Task: estimate the MS-B86bl result for ordered AlP0.8As0.2 (I-4m2) (-2.4% uniaxial deformation along [100]).
Answer: V/N 21.1 A^3/atom